WMo (C2/m), (100) surface, 4.4 Å film | r2SCAN | average nearest-neighbor distance ⟨d_NN⟩ 2.577 Å | vertical distance between the film's topmost and bottommost nuclei 2.099 Å | shortest nearest-neighbor distance 2.534 Å